- Sb atom dissolved interstitially in amorphous SiO₂, EF − E_VBM = Eg/2: r2SCAN+rVV10 on r2SCAN geometries (remark: not checked against measurements; a learned potential made the glass) most stable charge state 0.00 e
- Al atom dissolved interstitially in amorphous Nb₂O₅, EF − E_VBM = Eg/2: PBEsol on r2SCAN geometries (remark: not checked against measurements; a learned potential made the glass) most stable charge state 3 e
- single interstitial Mg atom in a-SiBCN:H with 8% H, EF − E_VBM = Eg/2: PBEsol on r2SCAN geometries (remark: not checked against measurements; the glass is a bond-switching model; no lower charge was tried; the guest binds to a flaw of the glass in some cells; this method may prefer other sites) most stable charge state 0.00 e
- single Cu interstitial in densified amorphous SiO₂, EF − E_VBM = Eg/2: r2SCAN+rVV10 on r2SCAN geometries (remark: not checked against measurements; the glass is a bond-switching model) most stable charge state 1 e
- Si (Fd-3m), interstitial S at the Frank partial of interstitial type, Burgers vector 1/3⟨111⟩, line along ⟨110⟩, fault plane (111), core structure: 5/7 ring, with every atom fourfold, one defect per 15.4 Å of line: HSE06 on r2SCAN geometries (remark: not checked against measurements) stable q (core site, EF − EV = Eg/2) 0.00 e, equilibrium charge state q in the bulk for EF = E_VBM + Eg/2 0.00 e
- SiC (P63mc), interstitial H at the C core of the basal 30° Shockley partial, 4H polytype, Burgers vector 1/3⟨1-100⟩, line along ⟨11-20⟩, glide plane (0001), core structure: glide set, with its core atoms paired along the line, one defect per 12.3 Å of line: HSE06 on r2SCAN geometries (remark: not checked against measurements) stable q (core site, EF − EV = Eg/2) 0.00 e, equilibrium charge state q in the bulk for EF = E_VBM + Eg/2 1 e, Fermi level above the bulk VBM at which the defect at the core changes between charge states 0 and -1 1.69 eV, charge transition level ε(+1/-1) in the bulk, relative to the VBM 1.77 eV
- an extra Ru atom in hydrogenated amorphous silicon, with 10% H, Fermi level at mid-gap: r2SCAN+rVV10 on r2SCAN geometries (remark: not checked against measurements; a learned potential made the glass) most stable charge state 0.00 e
- GaN (P63mc), Ni on Ga's site at the threading mixed (a+c) dislocation, Burgers vector 1/3⟨11-23⟩, line along [0001], glide plane (1-100), lowest core structure found, one defect per 10.4 Å of line: HSE06 on r2SCAN geometries (remark: not checked against measurements) stable q (core site, EF − EV = Eg/2) 0.00 e, equilibrium charge state q in the bulk for EF = E_VBM + Eg/2 0.00 e, Fermi level above the bulk VBM at which the defect at the core changes between charge states 0 and -1 1.64 eV, charge transition level ε(0/-1) in the bulk, relative to the VBM 1.67 eV
- Cu atom dissolved interstitially in amorphous Ga₂O₃, EF − E_VBM = Eg/2: DD-PBE0 on r2SCAN geometries (remark: not checked against measurements; a learned potential made the glass) most stable charge state 2 e
- interstitial La atom in OSG (SiCOH) with two methyl groups per three Si atoms, EF − E_VBM = Eg/2: r2SCAN+rVV10 on r2SCAN geometries (remark: not checked against measurements; the glass is a bond-switching model; a higher charge may be more stable) most stable charge state 1 e
- Mg atom dissolved interstitially in amorphous Ta₂O₅, EF − E_VBM = Eg/2: DD-PBE0 on r2SCAN geometries (remark: not checked against measurements; a learned potential made the glass) most stable charge state 2 e
- an extra In atom in amorphous Si2N2O, Fermi level at mid-gap: PBEsol on r2SCAN geometries (remark: not checked against measurements; a learned potential made the glass) most stable charge state 1 e